CrMnO4 in Cmmm, at 15 GPa by PBEsol => magnetization M 0.15 Bohr magnetons per atom; vs expt.: Mn0.5Cr0.5O2 (alloy, orthorhombically distorted rutile, CaCl2 type, Pnnm) at ambient pressure: saturation moment per atom = 0.107 μB
Hf₂ZrSiO₈ in Pmm2 by PBE => density 7.687 g cm⁻³, avg. NN distance rNN 1.985 Å, cell parameter a 3.476 Å, unit-cell parameter b 3.507 Å, unit-cell edge length c 10.71 Å, average nearest-neighbor distance at the 4-coordinate Si site 1.913 Å
KCr₃O₈ in C2/m, ferromagnetic (010) sheets with alternating magnetization by PBE0 => magnetization M 0.00 Bohr magnetons per atom
Ti2V2Mn2FeCo in P4mm, +1% uniaxial strain along [001] by PBEsol => cell parameter a 4.061 Å, unit-cell edge length c 5.826 Å, density 7.297 g cm⁻³, avg. NN distance rNN 2.474 Å, minimum first-shell coordination distance d_min of Co 2.497 Å, maximum first-shell bond length around cobalt 3.027 Å